We ran GGA-PBE on WReO6 (space group P4/mmm, #123) (remark: doubtful: it includes the strain energy of another functional's geometry) and found that its E − E(P4/mbm ordering) is -0.105 meV per atom.